Task: estimate the PBEsol+D3(BJ) result for the Al4P2AsSb (11-20) surface (R3m) (4.1 Å thick film).
Answer: E_vac − E_VBM 5.6 eV